Task: estimate the GGA-PBEsol result for Zr4CN3 (Pm-3m).
Answer: a 4.584 Å, D_calc 7.224 g/cm^3 and mean NN distance 2.292 Å

In the lab, PbSnS2 (teallite, Pnma) shows a density of 6.4 g/cm³.
Q: What does GGA-PBEsol give for orthorhombic PbSnS2 (Pmm2)?
A: The a is 4.116 Å, the b-axis length is 5.823 Å, the c lattice constant is 4.152 Å, the D_calc is 6.509 g/cm^3 and the mean NN distance is 2.837 Å.

Experiment gives YS (Fm-3m) a = 5.47 Å (NaCl type, at 1:1 composition, vacancies on both sublattices) and a density of 4.92 g/cm³ (cubic).
Q: What does GGA-PBE give for B1 YS?
A: The a is 5.528 Å, the D_calc is 4.756 g/cm^3 and the mean NN distance is 2.764 Å.

In experiments on CsPbI3 (Pm-3m), a = 6.289 Å (cubic perovskite).
Task: estimate the r2SCAN meta-GGA result for α-CsPbI3 (Pm-3m).
Answer: a 6.349 Å, D_calc 4.676 g/cm^3 and mean NN distance 3.438 Å

Task: estimate the r2SCAN meta-GGA result for a two-dimensional crystal of Nb2W2MoS10.
Answer: a 3.264 Å, b-axis length 28.28 Å, mean NN distance 2.416 Å and geometric thickness (center to center of the outermost atoms) 3.115 Å

Q: What does GGA-PBE give for monoclinic Zr2CoSi2 (C2/m)?
A: The a is 9.939 Å, the b-axis length is 3.888 Å, the c lattice constant is 9.463 Å and the angle β between the conventional lattice vectors a and c is 118.5 degrees.

Task: estimate the GGA-PBEsol result for monoclinic YIn2Cu3O6 (C2/m).
Answer: a 5.852 Å, b-axis length 10.13 Å, c lattice constant 6.064 Å, D_calc 5.905 g/cm^3, mean NN distance 1.917 Å and angle β between the conventional lattice vectors a and c 108.8 degrees

Task: estimate the GGA-PBE result for hexagonal TmErCo12P7 (P-6).
Answer: a 8.984 Å and c lattice constant 3.567 Å

Q: What does GGA-PBEsol give for CaCuAlSb2 (P3m1) (+0.75% biaxial strain in the (0001) plane)?
A: The a is 4.421 Å, the c lattice constant is 7.523 Å, the D_calc is 4.878 g/cm^3, the mean NN distance is 2.704 Å, the minimum distance from Sb to its nearest neighbors is 2.568 Å and the distance from Sb to its farthest first-shell neighbor is 2.747 Å.

Task: estimate the GGA-PBE result for orthorhombic Ge3Si5 (Cmm2) (under an applied pressure of 4 GPa).
Answer: a 7.761 Å, b-axis length 7.771 Å, c lattice constant 5.491 Å, D_calc 3.594 g/cm^3, mean NN distance 2.363 Å and minimum distance from Ge to its nearest neighbors 2.388 Å

Task: estimate the GGA-PBE result for monoclinic PtNi3 (P2/m) (under an applied pressure of 4 GPa).
Answer: a 2.575 Å, b-axis length 4.290 Å, c lattice constant 4.423 Å, D_calc 12.63 g/cm^3, mean NN distance 2.484 Å and minimum distance from Ni to its nearest neighbors 2.471 Å

Q: What does PBE+D3(BJ) give for monoclinic TaMoAs2Cl2 (Cm)?
A: The a is 12.29 Å, the b-axis length is 3.250 Å, the c lattice constant is 5.732 Å, the D_calc is 7.445 g/cm^3, the mean NN distance is 2.476 Å and the angle β between the conventional lattice vectors a and c is 104.2 degrees.

As measured, unstrained AlSb (F-43m) has a density of 4218 kg/m³ (298 K).
Q: What does GGA-PBEsol give for wurtzite AlSb (ε_biax = +0.5% in the (11-20) plane)?
A: The a is 4.361 Å, the c lattice constant is 7.196 Å, the D_calc is 4.184 g/cm^3, the mean NN distance is 2.671 Å, the minimum distance from Sb to its nearest neighbors is 2.671 Å and the distance from Sb to its farthest first-shell neighbor is 2.687 Å.

Q: What does GGA-PBEsol give for orthorhombic LaZnSn (Ima2) (+1.6% [010] uniaxial strain)?
A: The a is 4.708 Å, the b-axis length is 8.154 Å, the c lattice constant is 7.852 Å, the D_calc is 7.117 g/cm^3, the mean NN distance is 2.832 Å and the minimum distance from Zn to its nearest neighbors is 2.564 Å.

Task: estimate the GGA-PBE result for orthorhombic Ga3AsSb2 (Imm2) (-0.5% [010] uniaxial strain).
Answer: a 4.295 Å, b-axis length 12.80 Å, c lattice constant 6.064 Å, D_calc 5.257 g/cm^3, mean NN distance 2.561 Å and minimum distance from Ga to its nearest neighbors 2.493 Å

Q: What does GGA-PBEsol give for cubic MgLa2S4 (Fd-3m)?
A: The a is 11.53 Å, the D_calc is 3.731 g/cm^3, the mean NN distance is 2.627 Å, the minimum distance from La to its nearest neighbors is 2.861 Å and the distance from La to its farthest first-shell neighbor is 2.861 Å.